Calculated properties

Compound  Space group  System  Functional  Remark  Fermi level above E_V at which the stable charge state changes between +1 and 0, with +2% biaxial strain in the (001) plane [eV]
4H-carborundum  P63mc, hexagonal  C-site N next to a C monovacancy (NC–VC), ground-state configuration in each charge state  HSE06  its two charges lie on unlike sites or axes; a charge isn't stable at this strain; not checked against measurements  2.038